Computed values

compound	space group	case	functional	remark	result
diamond(100)-(2×1) with F on both atoms of every dimer, one each	-	etch step (*C)2CF2 + H(g) → (*C)CHF2 + *C• (H• breaking the C-C back bond; once the site has reacted with 1 F2), 1.01 nm² slab cell	r²SCAN+rVV10	-	r(C-H) at the TS, bond formed 1.56 Å; C-C interatomic distance at the saddle point, a bond the reaction breaks 1.62 Å; lower bound on the imaginary frequency of the first-order saddle point 823 cm^-1
Zr at the Ir(111)/β-Si3N4(0001) coincidence interface	-	most stable site, solute coverage 1 atom per 1.60 nm², 25:3 coincidence cell, 30° rotation, Si3N4 strained 3.2% and 3.2%	DFT-r2SCAN	an idealized interface, with no sites tried inside the Si3N4	distance from the Zr solute to the nearest N atom 2.18 Å; distance from the Zr solute to the nearest Ir atom 2.51 Å; distance from the Zr solute to the nearest Si atom 2.98 Å; Bader charge of the zirconium solute 2.12 e; Voronoi polyhedral volume of the Zr solute atom 14.5 Å^3
ordered Hf0.5Zr0.5O2	Pc	N_O-C_O associate, polar o-phase, (001)-layered Hf/Zr superlattice, q = 0, spin-1/2, sites: O with 2 Hf + 2 Zr at 2.19 Å on average, and O with 2 Hf + 2 Zr at 2.19 Å on average, ~C1 local symmetry	PBEsol on HSE06 geometries	-	total spin population on the C atoms 0.48 electrons; total spin population on the Hf atoms 0.17 electrons; total spin population on the N atoms 0.17 electrons; total spin population on the O atoms 0.17 electrons; total spin population on the Zr atoms 0.03 electrons
the first transition state in the aqueous oxidation of the Si-Si bond of SiH(OH)-SiH2 in the ring SiH(OH)(SiH2)3 (a cluster model of amorphous silicon) by H2O2	-	3 further explicit waters, etchant at 1 mol/L, multistep oxidation; at this point: Si-O forms and H transfer	ωB97M-V/SMD//B3LYP-D4	-	WBI of the Si–Si bond to the leaving group 0.90; partial charge on the central Si from IAO population analysis 0.81 e; leaving Si atom charge (IAO) 0.13 e; Si-O Wiberg bond order (forming bond) 0.35